First-principles data

| formula | symmetry | functional | formation energy [eV per atom] |
|---|---|---|---|
| Bi1 I1 O2 Sr1 | Cmmm | r2SCAN | -2.01 |